{"formula": "wurtzite GaN with Li on 4.17% of the cation sites and Hf on 8.33% of the cation sites", "case": "stress-free, one quasi-random Ga42Hf4Li2N48 cell", "xc": "r2SCAN+rVV10", "remark": "not checked against measurements", "a lattice parameter [Å]": 3.212, "c lattice parameter [Å]": 5.195}
{"formula": "gas-phase dissociation Zn(CH2SiMe3)Cl → ZnCl + CH2SiMe3", "xc": "r2SCAN-D4//ωB97X-D3(BJ)", "remark": "not checked against measurements", "dissociation energy at 0 K [eV]": 3.06}
{"formula": "amorphous In-Ga oxide (In:Ga = 3:1)", "case": "metal atom (of those within 4 Å) whose 1s level changes most at interstitial H (charge +1)", "xc": "r2SCAN ΔSCF", "remark": "not checked against measurements; a learned potential made the glass; without the cell's charged background, about 0.2 eV higher per unit of positive charge; some sites aren't minima in HSE06; some sites include a lasting rearrangement of the glass", "avg. ΔBE(Ga 2p) (4 Ga sites, vs. mean Ga BE of the defect-free film) [eV]": 0.20, "Ga 2p BE shift vs. the defect-free film's Ga mean (lowest of 4 Ga sites) [eV]": -0.01, "Ga 2p core-level binding energy shift relative to the Ga average in the defect-free film (maximum over 4 sites where the atom is Ga) [eV]": 0.40}
{"formula": "free-standing (-101) slab of monoclinic (P21/c) ZrO2 with 8 cation layers", "case": "with 2 H2O taken up on each face per 35 Å² cell", "xc": "LDA on r2SCAN+rVV10 geometries", "remark": "not checked against measurements", "energy with respect to the bulk monoclinic (P21/c) phase and isolated H2O at 0 K [meV per cation]": -8.7}
{"formula": "the reaction SiHCl* → SiH* + Cl* on Co/Si-terminated CoSi(100)", "xc": "harmonic transition-state theory on rev-vdW-DF2", "remark": "this method missed its lab check on barriers", "log10 k_f(200 °C) in s⁻¹": 10.9, "log10 k_f(300 °C) in s⁻¹": 11.2, "log10 k_f(400 °C) in s⁻¹": 11.4, "log10 k_b (s⁻¹ per site, unit coverages) at 300 °C": 11.7}
{"formula": "gaseous IrI", "xc": "ωB97M(2)//PBE0-D3(BJ)", "remark": "spin-orbit coupling is treated only roughly", "E_BS(M_S = 0) − E(S = 1) [kJ/mol]": 31.5}
{"formula": "a-GeSe2", "xc": "r2SCAN on r2SCAN+rVV10 cells", "remark": "a learned potential made the glass", "static dielectric constant": 7.86, "electronic dielectric constant": 5.70}
{"formula": "Si(110), with one H on each top Si atom", "case": "C atom (in C5H9O2; bonded to 3 H and C; one of 2 alike) of reacted acetylacetone (enol) (turned into C5H9O2 (with H from the slab, on Si)), coverage 0.80 per nm²", "xc": "PBEsol ΔSCF on r2SCAN+rVV10 geometries", "remark": "other products may be lower", "C 1s binding energy (referenced to the vacuum level of the adsorbate-free surface, calibrated to one measured line) [eV]": 289.48}
{"formula": "gas-phase reaction LaCl3(py) → LaCl3 + pyridine", "case": "py: pyridine", "xc": "a collision-limit estimate on ωB97M(2)//PBE0-D3(BJ)", "remark": "not checked against measurements", "maximum possible log10 k∞ at 200 °C, k∞ in s⁻¹": 3.1, "maximum possible log10 k∞ at 300 °C, k∞ in s⁻¹": 5.7, "maximum possible log10 k∞ at 400 °C, k∞ in s⁻¹": 7.6}
{"formula": "β-Si3N4(0001) with NH2 and NH coverages of 6.0 and 6.0 nm⁻²", "case": "etch step (*N)2(*NH)Hf(NH2) + HF(g) + H2O(g) → (*N)2(*NH)HfF + H2O(g) + NH3(g) (HF replacing NH2, with H2O as the proton's relay; Hf in place of the reacting Si atom; the site also has a dative bond to *NH), 1.50 nm² cell", "xc": "r2SCAN+rVV10", "remark": "the saddle covers only a later part of the step; the saddle may be that of another motion", "Hf-F distance at the transition state (a bond that the reaction forms) [Å]": 2.00, "O-H distance at the transition state (a bond that the reaction forms) [Å]": 0.97, "N-H distance at the transition state (a bond that the reaction forms) [Å]": 1.02, "scissile F–H bond length in the transition structure [Å]": 1.84, "scissile O–H bond length in the transition structure [Å]": 2.29, "scissile Hf–N bond length in the transition structure [Å]": 3.38}
{"formula": "gaseous TaHF2", "case": "name: difluorohydridotantalum", "xc": "PBE0-D3(BJ)//ωB97X-D3(BJ)", "remark": "not checked against measurements; a ground state's spin is unsure", "vertical ionization energy [eV]": 8.52, "adiabatic ionization energy [eV]": 8.16, "vertical electron affinity [eV]": 0.73, "adiabatic EA [eV]": 0.74}
{"formula": "low-density a-InGaZnO4 (ρ = 5.24 g/cm³)", "case": "Zn atom (bonded to 3 O; to 4 O without the defect; 2.92 Å from the defect) at an O vacancy holding one H (charge +1; as H on metal; the missing O was bonded to 1 In and 2 Zn; nearest metals Zn at 1.8 Å, In at 2.2 Å, Zn at 2.9 Å, Ga at 3.1 Å and Ga at 3.2 Å)", "xc": "DFT (r2SCAN)", "remark": "not checked against measurements; a learned potential made the glass; without the cell's charged background, about 0.2 eV higher per unit of positive charge; with the core hole its sign may differ", "initial-state Zn 1s binding energy relative to the average for zinc in the defect-free film [eV]": 1.10, "initial-state Zn 1s core-level binding energy shift relative to the same atom in the defect-free structure [eV]": 1.31}
{"formula": "gaseous RuH(CH3)(tmm)(CO)2", "case": "tmm: trimethylenemethane", "xc": "PW6B95-D3(BJ)//ωB97X-D3(BJ)", "remark": "a species has a lower, rearranged form", "singlet–triplet gap (E_T − E_S) [kJ/mol]": 18.8}
{"formula": "oxygen interstitial defect in amorphous In-Ga-Zn oxide of metal composition In:Ga:Zn = 2:1:1", "case": "at a site where it rests at charge 0 as a peroxide ion, with O bonded to Zn at 2.06 Å, In at 2.18 Å, In at 2.40 Å, and O bonded to In at 2.16 Å, In at 2.19 Å, Zn at 2.28 Å", "xc": "DFT (r2SCAN)", "remark": "a learned potential made the glass; not checked against measurements, and a related check on crystals missed; a single hole may be bound too weakly; one site in one model", "E_c − ε(0/1−) [eV]": 0.61, "E_c − ε(1−/2−) [eV]": 0.79, "ε(0/1−) − E_v [eV]": 0.43, "ε(1−/2−) − E_v [eV]": 0.25}
{"formula": "gas-phase dissociative electron attachment e⁻ + ZnH(iPr) → Zn(iPr) + H⁻", "xc": "PBE0-D3(BJ)//ωB97X-D3(BJ)", "remark": "not checked against measurements", "E_th (thermochemical, 0 K) [eV]": 2.50}
{"formula": "elementary step SiHF3* + * → SiF3* + H* on CoSi2(111) with Si termination", "xc": "r2SCAN+rVV10//rev-vdW-DF2", "remark": "the same calculation in rev-vdW-DF2 missed its lab check; DFT didn't follow the whole path", "forward activation barrier from the adsorbed reactant [eV]": 0.37, "transition-state energy referenced to the vapor-phase reactant [eV]": 0.14}
{"formula": "gas-phase dissociative ionization e⁻ + Ta(NEt2) → Ta + NEt2⁺ (rearranged) + 2 e⁻", "xc": "CCSD(T)//ωB97X-D3(BJ)", "remark": "not checked against measurements; an atom's spin-orbit lowering may be too small", "E_th (thermochemical, 0 K) [eV]": 8.65}
{"formula": "(10-10) LaCl3 surface", "case": "reaction La* + PMe3(g) → La(PMe3)* at a top La atom (originally bonded to 8 Cl), 1.96 nm² cell", "xc": "ωB97M-V//r2SCAN+rVV10", "remark": "not checked against measurements", "reaction energy of the ligand's uptake [eV]": -1.35}
{"formula": "α-quartz SiO2", "sg": "P3221", "case": "Hf on Si's site next to interstitial O, charge 0", "xc": "DFT (r2SCAN)", "Bader atomic charge at a single O site (distance to defect centre: 4.1 Å) [e]": -1.61}
{"formula": "hydrogen interstitial defect in amorphous In-Ga-Zn oxide of metal composition In:Ga:Zn = 5:1:6", "xc": "HISS", "remark": "a learned potential made the glass; not checked against measurements", "standard deviation among samples of the +1/-1 charge-state transition level, taking the energetically most favourable site for each charge and only hydridic H at charge -1 [eV]": 0.12}
{"formula": "an isolated pair of neutral Zn and Te atoms", "case": "lowest electronic state found, the interaction energy over the bare nuclei's repulsion", "xc": "scalar-relativistic r2SCAN", "remark": "not checked against measurements", "screening function of the repulsive pair potential at 0.3 Å": 0.127, "screening function of the repulsive pair potential at 0.35 Å": 0.0994, "screening function of the repulsive pair potential at 0.4 Å": 0.0800, "screening function of the repulsive pair potential at 0.45 Å": 0.0639, "screening function of the repulsive pair potential at 0.5 Å": 0.0505, "screening function of the repulsive pair potential at 0.6 Å": 0.0332}
{"formula": "isolated neutral Cl–Ba atom pair", "case": "lowest electronic state found, head-on collision, by centre-of-mass energy", "xc": "scalar-relativistic r2SCAN", "remark": "not checked against measurements", "distance of closest approach at 1 eV [Å]": 1.931, "distance of closest approach at 3 eV [Å]": 1.860, "distance of closest approach at 10 eV [Å]": 1.695, "distance of closest approach at 30 eV [Å]": 1.458, "distance of closest approach at 100 eV [Å]": 1.150, "distance of closest approach at 300 eV [Å]": 0.857}
{"formula": "NiSi(010) (clean surface, Pnma indexing, b = shortest axis)", "case": "Ge atom (in Cl2Ge; bonded to 2 Cl, and to Ni of the surface) of reacted GeCl4 (split into Cl3Ge (on Ni and Si) and Cl (on Si)), coverage 0.89 per nm²", "xc": "r2SCAN ΔSCF on r2SCAN+rVV10 geometries", "remark": "its lab check passed, but had no case like this; the thin slab distorts; the surface is metastable, as it has a lower form; a 3p hole stands in for the 3d one; other products may be lower", "E_B(Ge 3d5/2) (E_F = 0, calibrated to one experimental line) [eV]": 30.43}
{"formula": "NiAl", "sg": "Pm-3m", "case": "sulfur interstitial migration", "xc": "r2SCAN + harmonic transition-state theory", "remark": "not checked against measurements; the small cell strains the saddle, raising its energy; most of the impurity would be trapped at vacancies, so a measured diffusivity would be lower", "log₁₀ D (D in m²/s) at 100 °C": -12.8, "log₁₀ D (D in m²/s) at 400 °C": -10.3, "log₁₀ D (D in m²/s) at 800 °C": -9.2, "activation energy for diffusion from the Arrhenius slope at 400 °C [eV]": 0.41, "log10 of the diffusion pre-exponential factor D_0 (m²/s) at 400 °C": -7.3}